DFT results

Formula	Symmetry	System	Theory	Directional harmonic mean hole mass ⟨1/m_h*⟩⁻¹ [m0]	ΔE vs. the undeformed cell [meV/atom]	Average in-plane stress (σ_xx + σ_yy)/2 (tensile > 0) [GPa]
ordered Zr0.5Ti0.5O2	Cmmm	+2% (001) biaxial strain	DFT (PBE)	2.787	8.859	6.093